Calculated properties

| Formula | Symmetry | System | Theory | Result |
|---|---|---|---|---|
| lanthanum manganese hafnium oxide La₂MnHfO₆ | No. 14 | - | r2SCAN+U | net spin moment 0.0 μB per atom |
| titanium tungsten oxide TiW₃O₈ | No. 6 | - | r2SCAN+U | shear modulus 123 GPa; elastic modulus 312 GPa |
| magnesium mercury telluride Mg₂HgTe₃ | No. 9 | - | r2SCAN+rVV10 | volume 34 Å3/atom |
| intermetallic Cs₆CdTl₆Pb₆ | No. 148 | - | DFT (r2SCAN) | volume 43 Å3/atom |
| rock-salt lanthanum monotelluride | No. 225 | - | DFT (PBEsol) | shear modulus 23 GPa; elastic modulus 62 GPa |
| Zr₃C₂Bi | No. 194 | spin-orbit: if heavy | the bands' velocities (r2SCAN, with PBEsol's spin-orbit correction) | intraband plasma energy at the r2SCAN level 4.82 eV |
| barium orthotellurate | No. 14 | - | DFT (r2SCAN) | volume 17 Å3/atom |
| intermetallic Sr₆Mg₂₃Zn | No. 225 | (1 0 0)-oriented surface | DFT (r2SCAN) | surface energy 0.7 J/m^2 |